compound	space group	case	method	remark	result
heavily doped InAs (F-43m) with 3.7% substitution of In by Sn ([Sn] = 6.6×10²⁰ cm⁻³)	-	periodically repeated neutral impurity, at the pure host's r2SCAN+rVV10 lattice constants, SOC not included	TASK on r²SCAN geometries	not checked against measurements; the band is ill-defined at some k-points	folding-corrected band slope dE/dk at the Fermi surface relative to the undoped band's 1; spectral weight of the unfolded band at the Fermi surface 91 %; Sn-projected weight of the band at E_F 4.8 %; projected weight of the undoped band on the atom to be replaced, at the Fermi surface 2.2 %
t-phase Hf0.5Zr0.5O2 (space group P42/nmc) with 6.25 cation% Ge	-	in-plane lattice fixed to the polar phase's (111) plane at +3% biaxial strain, most stable orientation of this phase, one Hf15Zr15Ge2O64 special quasirandom structure	LDA	the same calculation in r2SCAN+rVV10 missed its lab check; the tetragonal cell is distorted, and is tetragonal only on average	E − E(monoclinic film) 10.7 meV per formula unit
interstitial H near the interface of pseudomorphic Si0.75Ge0.25 on Si(001)	-	6.8 Å into the Si from interface 1, bonded to 2 Si at charge +1, bonded to 1 Si at charge -1, Fermi level at the VBM of Si0.75Ge0.25, against H2 molecules	r²SCAN	one site in one model; not checked against measurements	E_form(q = +1) 1.32 eV; E_form(q = 0) 1.68 eV; E_form(q = -1) 1.93 eV
ScAg4	I4/m	r2SCAN structure	r²SCAN+SOC + Boltzmann transport with a constant mean free path	the same calculation in r2SCAN missed its lab check; a component's sign depends on the scattering that is assumed	295 K ordinary Hall coeff. (low field, B along a, − for electrons, + for holes) 3.39 ×10⁻¹⁰ m³/C; ordinary Hall coefficient R_0 in the low-field limit (T = 295 K, H ∥ c, negative for electrons) 1.27 ×10⁻¹⁰ m³/C; ordinary ⟨R_H⟩ (295 K, B → 0, orientation average) 2.69 ×10⁻¹⁰ m³/C
antiphase boundary on (0 1 1) with displacement vector 1/2[1 0 0] in fluorite CoSi2	-	-	GGA-PBEsol	not checked against measurements	APB energy 0.313 J m-2
InGaZnO4 in the amorphous phase	-	O atom (bonded to 1 In and 2 Ga; 2.81 Å from the defect) at an O vacancy (charge +2; the missing O was bonded to 1 In, 2 Ga and 1 Zn; nearest metals In at 2.3 Å, Zn at 2.3 Å, Ga at 2.4 Å, Ga at 2.7 Å and Ga at 2.9 Å)	r²SCAN	not checked against measurements; a learned potential made the glass; includes a lasting rearrangement of the glass; without the cell's charged background, about 0.2 eV higher per unit of positive charge; with the core hole its sign may differ	initial-state O 1s core-level shift (CLS) from the mean O binding energy in the defect-free film -0.31 eV; change in the atom's initial-state O 1s binding energy on introducing the defect 0.25 eV
monoclinic hafnia	-	(C_{O}–H_{i}) defect complex, O sublattice position coordinated by 3 Hf atoms, mean separation 2.08 Å, total spin magnetization 0 μB (charge state +3), 1 μB (charge state +2), metastable state of the +3 defect	HSE	it has rearranged away from the named sites; one charge is never the lowest (negative U); one vibration describes it poorly; from an extrapolated curve; such values missed their lab check	mean number of phonons emitted (Huang–Rhys factor) on relaxing in charge state +2 from the charge +3 geometry 96
N2O on clean monoclinic ZrO2(-111)	-	non-dissociative adsorption, θ = 0.75 nm⁻²	ωB97M-V//r²SCAN+rVV10	-	adsorbate binding energy E_b (more negative = stronger binding) -0.61 eV